Formula	Symmetry	Theory	Result
SnGa6Sr12	Im-3, no. 204	DFT (r2SCAN)	PDOS(EF) of strontium 4d orbitals per eV per atom of Sr 0.59; PDOS(EF) of gallium 4s orbitals per eV per atom of Ga 0.027; PDOS(EF) of gallium 4p orbitals per eV per atom of Ga 1.06; PDOS(EF) of tin 5s orbitals per eV per atom of Sn 0.008; PDOS(EF) of tin 5p orbitals per eV per atom of Sn 0.19
Sn2FeY2	C2/m, no. 12	DFT (r2SCAN)	DOS at the Fermi level 0.54 per eV per atom
MnSr2AsO6	I4/m, no. 87	r2SCAN+U shifted to the HSE06 gap	theoretical absorption onset energy minus bandgap 0.78 eV; direct absorption onset at α = 10 μm⁻¹ 2.59 eV; direct optical absorption coefficient α at λ = 589 nm 0.00 per μm; ideal PCE at 0.5 μm absorber thickness (direct transitions only) 7.2 %
LiMg(SO4)F	P-1	DFT (r2SCAN)	second-order elastic constant C44 49.5 GPa; second-order elastic constant C55 35.2 GPa; second-order elastic constant C66 17.8 GPa; second-order elastic constant C14 11.1 GPa; second-order elastic constant C15 -6.2 GPa; second-order elastic constant C16 -15.7 GPa
D8m pentavanadium trisilicide	-	DFT (r2SCAN)	lightness in the CIE L*a*b* color space 78; a* 0.00; CIELAB b* 3; chroma in the CIE L*a*b* colour space 3
In4AgPt3Ba2	P-4m2, no. 115	DFT (r2SCAN)	per-atom electron population of the occupied In(5s) states 1.4; indium 5s band centre (filled states only, Fermi level at zero) -5.57 eV; per-atom electron population of the occupied In(5p) states 2.2; indium 5p band centre (filled states only, Fermi level at zero) -2.77 eV
In3Pd2Ba3	Cmcm, no. 63	DFT (r2SCAN)	nearest-neighbour bond length d(Pd–In) 2.78 Å; nearest-neighbour bond length d(Ba–In) 3.41 Å; nearest-neighbour bond length d(Ba–Pd) 3.44 Å
HfMgK2Se4	P2/m, no. 10	r2SCAN+rVV10	enthalpy of formation -1.55 eV per atom